First-principles data

With PBEsol, we obtain for Ti3Si3C5 (space group Cm) a mean distance from the Ti site to its 9 nearest neighbours of 2.438 Å.